Calculated properties

Sc₆SbSe₅ (#12), S_Se (site 1 of 3), 1 in every 20 substituted
functional: GGA-PBEsol
electronic DOS in a window of about ±0.4 eV centered on the Fermi energy: 0.534 states/eV per atom

HfTi₃VN₅ (#8)
functional: HSE
electronic DOS in a window of about ±0.4 eV centered on the Fermi energy: 0.266 states/eV per atom